Calculated properties

We ran DFT-r2SCAN on tetragonal Co3Rh4Ge (space group I4/mmm) (no spin) and found that its volume is 12 A^3/atom.